Computed values

Calculations on Al on Ga's site next to Li on Ga's site in wurtzite GaN in P63mc (charge 0, spin 1, about C1 symmetry, nucleus: Li with 4 N at 1.92 to 2.32 Å, part of the defect, 2.27 Å from the atom with the most spin) with DD-PBE0 on HSE06 geometries yield an isotropic ⁷Li hyperfine coupling a of -7.91 MHz, an axial ⁷Li hyperfine coupling b (A∥ = a + 2b) of -1.33 MHz, a quadrupole coupling eQVzz/h of ⁷Li of 0.41 MHz and a net spin on the atom (in its Voronoi cell) of 0.053 electrons. Calculations on a Li_Ga center in beta-gallium sesquioxide in C2/m, No. 12 (charge -1, spin 1/2, on the Ga site with 4 O at a mean 1.84 Å, about Cs symmetry, nucleus: Li with 4 O at 1.83 to 2.03 Å, part of the defect, 2.03 Å from the atom with the most spin) with DD-PBE0 on HSE06 geometries yield an isotropic ⁷Li hyperfine coupling a of -2.56 MHz, an axial ⁷Li hyperfine coupling b (A∥ = a + 2b) of 3.00 MHz, a quadrupole coupling eQVzz/h of ⁷Li of -0.17 MHz and a net spin on the atom (in its Voronoi cell) of -0.001 electrons. With DD-PBE0 on HSE06 geometries, we obtain for the (F_i + Li_Zn) complex in indium gallium zinc oxide (InGaZnO4) in P2/m, No. 10 (Ga and Zn ordered in rows, charge -1, spin 1/2, about C1 symmetry, nucleus: Li with 1 F at 1.80 Å and 3 O at 1.96 to 2.00 Å, part of the defect, 2.68 Å from the atom with the most spin) an isotropic ⁷Li hyperfine coupling a of -0.80 MHz, an axial ⁷Li hyperfine coupling b (A∥ = a + 2b) of 1.23 MHz, a quadrupole coupling eQVzz/h of ⁷Li of -0.20 MHz and a net spin on the atom (in its Voronoi cell) of -0.001 electrons.